Formula & Space group & System & Functional & Remark & Result \\
\hline
LiCaBi & P63mc & - & GGA-PBEsol & - & hole mass (harmonic mean over directions) 0.563 m_e; shear modulus (Hill average) 9.94 GPa; Young's modulus (Hill average) 26.44 GPa; elastic constant C11 48.16 GPa; elastic constant C12 16.31 GPa \\
TbSH & P4/nmm & - & GGA-PBEsol & - & volume 14.8 Å³ per atom \\
InAl3P2Sb2 & Cm & +2.25% shear strain between [010] and [001] & r²SCAN & without LO-TO splitting & top optical phonon 390 cm⁻¹ \\
In$_3$GaBi$_4$ & #215 & - & r²SCAN & doubtful: two programs disagree under PBEsol; metallic, and in good metals electrons carry most of the heat; the lattice part leaves out scattering by electrons, so may be too high & mean lattice thermal conductivity at 300 K 5.918 W/(m K); mean lattice thermal conductivity at 300 K with a single isotope of each element 5.923 W/(m K) \\